Simulation summary

| formula | space group | method | Au–Sn nearest-neighbor distance [Å] | Ca–Au nearest-neighbor distance [Å] |
|---|---|---|---|---|
| Au3 Ca1 Sn1 | P4/nmm | r2SCAN | 2.61 | 3.29 |